Computed values

formula & symmetry & case & functional & remark & result \\
\hline
diamond cubic silicon & No. 227 & Sb-Zn pair ($\mathrm{Sb_{Si}}$–$\mathrm{Zn_{Si}}$), charge 0, spin 1/2, about Cs symmetry, nucleus: Si with 1 Zn at 2.32 Å and 3 Si at 2.33 to 2.34 Å, 4.01 Å from the atom with the most spin & r2SCAN on HSE06 geometries & probably depends on the cell's size & integrated spin magnetization in the atom's Voronoi volume 0.005 electrons \\
monoclinic hafnia & - & Sn-vacancy pair ($\mathrm{Sn_{Hf}}$–$\mathrm{V_{O}}$), on the O site with 3 Hf neighbours at a mean 2.08 Å, net spin 0 μB at charge +2 and 1 μB at charge +1, in a metastable form at charge +2 & DD-r2SCAN & one charge is never the lowest (negative U); from an extrapolated curve; such barriers missed their lab check, and real ones can be far lower & classical electron capture barrier at charge +2 from the configuration coordinate diagram 0.47 eV \\